{"formula": "ordered Sn0.5Si0.5O2", "sg": "C2221", "case": "(110) slab, thickness t = 15.8 Å", "xc": "LDA", "computed E_gap [eV]": 2.41}